First-principles data

crystal & case & functional & remark & La–C stretching force constant for the nearest C atom [eV/Å²] & bond-stretching force constant between lanthanum and each of its 2nd to 4th closest carbon atoms [eV/Å²] \\
\hline
beta-carborundum & La$_{\mathrm{Si}}$, neutral, 1 unpaired electron & PBEsol & from a small supercell, whose images affect the defect strongly; sensitive to a small gap between the defect's levels & 8.4 & 10.3 \\